DFT results

r2SCAN meta-GGA gives tetragonal TaBe$_{2}$Si$_{2}$ [I4/mmm] a magnetic moment of 0.00 μB/atom.